First-principles data

At the DFT-r2SCAN level, MnPd$_{3}$Ga$_{2}$ (space group #10) shows a 3d-projected electron count per Mn site in the occupied bands of 5.4, an occupied Mn 3d band centre relative to E$_{F}$ of -3.51 eV, a 4d-projected electron count per Pd site in the occupied bands of 9.3, an occupied Pd 4d band centre relative to E$_{F}$ of -3.68 eV, a 4s-projected electron count per Ga site in the occupied bands of 1.1 and an occupied Ga 4s band centre relative to E$_{F}$ of -7.57 eV.
At the DFT-r2SCAN level, AuZr2O2 (space group I4/mmm) shows a 5d-projected electron count per Au site in the occupied bands of 9.6, an occupied Au 5d band centre relative to E$_{F}$ of -5.12 eV, a 4d-projected electron count per Zr site in the occupied bands of 2.4, an occupied Zr 4d band centre relative to E$_{F}$ of -4.28 eV, a 2p-projected electron count per O site in the occupied bands of 4.9 and an occupied O 2p band centre relative to E$_{F}$ of -6.79 eV.
At the DFT-r2SCAN level, SrTcPH (space group #129) shows a 4d-projected electron count per Tc site in the occupied bands of 6.3, an occupied Tc 4d band centre relative to E$_{F}$ of -2.48 eV, a 3p-projected electron count per P site in the occupied bands of 3.8, an occupied P 3p band centre relative to E$_{F}$ of -3.84 eV, a 1s-projected electron count per H site in the occupied bands of 1.6 and an occupied H 1s band centre relative to E$_{F}$ of -2.96 eV.
According to DFT-r2SCAN, K$_{5}$V$_{3}$O$_{10}$ (space group #92) has a 3p-projected electron count per K site in the occupied bands of 6.0, an occupied K 3p band center relative to the valence band maximum of -11.31 eV, a 3d-projected electron count per V site in the occupied bands of 3.0, an occupied V 3d band center relative to the valence band maximum of -2.74 eV, a 2p-projected electron count per O site in the occupied bands of 4.9 and an occupied O 2p band center relative to the valence band maximum of -1.69 eV.
At the DFT-r2SCAN level, Cu$_{4}$GaGe (space group #74) shows a 4s-projected electron count per Ge site in the occupied bands of 1.6, an occupied Ge 4s band centre relative to E$_{F}$ of -8.77 eV, a 4p-projected electron count per Ge site in the occupied bands of 3.2 and an occupied Ge 4p band centre relative to E$_{F}$ of -4.33 eV.
At the DFT-r2SCAN level, NdNiSn (space group #62) shows a 5d-projected electron count per Nd site in the occupied bands of 2.3, an occupied Nd 5d band centre relative to E$_{F}$ of -2.11 eV, a 3d-projected electron count per Ni site in the occupied bands of 8.9, an occupied Ni 3d band centre relative to E$_{F}$ of -1.53 eV, a 5s-projected electron count per Sn site in the occupied bands of 1.4 and an occupied Sn 5s band centre relative to E$_{F}$ of -7.61 eV.
According to DFT-r2SCAN, Sc$_{2}$GeS (space group #166) has a 3p-projected electron count per S site in the occupied bands of 4.8 and an occupied S 3p band centre relative to E$_{F}$ of -4.71 eV.
According to DFT-r2SCAN, Zr$_{3}$AgZn$_{2}$ (space group #123) has a 4d-projected electron count per Zr site in the occupied bands of 3.4, an occupied Zr 4d band centre relative to E$_{F}$ of -1.70 eV, a 4d-projected electron count per Ag site in the occupied bands of 9.7, an occupied Ag 4d band centre relative to E$_{F}$ of -5.31 eV, a 3d-projected electron count per Zn site in the occupied bands of 9.9 and an occupied Zn 3d band centre relative to E$_{F}$ of -7.32 eV.